DFT results

Compound  Case  Functional  Remark  Arrhenius activation energy of desorption of the gaseous product (250 °C) [eV]  Log10 of the rate constant of desorption of the gaseous product in s⁻¹ (250 °C)
a-HfO2 with a surface OH coverage of 6.7 per nm²  reaction Mo(PhEt)2 → Mo(PhEt)* + PhEt (Mo(PhEt)2 = bis(ethylbenzene)molybdenum), 1.19 nm² supercell, gas pressure 10 Pa  transition-state theory on rev-vdW-DF2//r2SCAN+rVV10  not checked against measurements; one patch of a glass that a learned potential made; with estimated vibrations  0.47  10.5